Simulation summary

Formula & Symmetry & Case & Method & Remark & Defect formation energy [eV] \\
\hline
Ta2SiGe & Pmm2 & neutral V(Ta) defect (next to 4 Ge, 2 Si and 6 Ta), 32-atom cell, μ_i = μ_i(pure element) & DFT (LDA) & doubtful: it includes the strain energy of another functional's geometry & 2.5 \\
Ge5Si9 & C2 & neutral Ge vacancy (site 1 of 3), 28-atom cell, Si-rich & SevenNet-0 (machine-learned potential) & - & 2.3 \\
CdMnTi2O6 & Pc & neutral V(Ti) defect (site 2 of 2), 40-atom cell, μ_i = μ_i(pure element) & DFT-PBEsol & not the ground state; doubtful & 6.5 \\
Li3FeN2 & C2/c & neutral Fe vacancy, 24-atom cell, from the pure elements & MACE-MPA-0 (machine-learned potential) & - & 0.5 \\
YTi2Ga4 & I4/mmm & neutral Ti(Ga) defect, 28-atom cell, μ_i = μ_i(pure element) & PET-OMAD-S (machine-learned potential) & - & 1.1 \\
YScAlN3 & P3m1 & neutral Al(Y) defect, 24-atom cell, μ_i = μ_i(pure element) & DFT-PBEsol & - & 1.5 \\
Y2GeSiO7 & Cm & neutral V(O) defect (site 5 of 5), 33-atom cell, μ_i = μ_i(pure element) & SevenNet-0 (machine-learned potential) & - & 6.5 \\
TiSi2O6 & C222 & neutral Si vacancy, 36-atom cell, from the pure elements & MACE-MPA-0 (machine-learned potential) & - & 13.0 \\
Ge5SiN8 & Pm & neutral V(Ge) defect (site 3 of 5), 28-atom cell, μ_i = μ_i(pure element) & DFT (LDA) & doubtful: it includes the strain energy of another functional's geometry & 10.2 \\
Li3Mg2 & P-1 & neutral Li-on-Mg antisite, 35-atom cell, Li-rich & PET-OMat-S (machine-learned potential) & - & -0.1 \\
Ge2Si5 & C2/m & neutral Ge vacancy (next to 1 Ge and 3 Si), 42-atom cell, Si-rich & rSCAN & doubtful: it includes the strain energy of another functional's geometry & 3.7 \\
Zr6CN5 & P-3m1 & neutral C interstitial, 36-atom cell, from the pure elements & PET-MAD-S 1.6 (machine-learned potential) & - & 3.6 \\
Ni3In2S2 shandite & - & neutral Ni(In) defect (6-fold site), 28-atom cell, μ_i = μ_i(pure element) & DFT-r2SCAN & doubtful: it includes the strain energy of another functional's geometry & 2.2 \\
β-NaFeO2-type magnesium silicon nitride & - & neutral V(Mg) defect, 32-atom cell, μ_i = μ_i(pure element) & DFT-PBE & - & 6.0 \\
SnGeSe4 & P2/m & neutral Se-on-Ge antisite, under +1.5% of biaxial strain in the (100) plane ({0001} on the underlying hexagonal axes), 24-atom cell, from the pure elements & PBE+D3(BJ) & - & 0.7 \\
Ga6N5As & P3m1 & neutral N vacancy (site 4 of 5), 36-atom cell, from the pure elements & MACE-MPA-0 (machine-learned potential) & - & 3.4 \\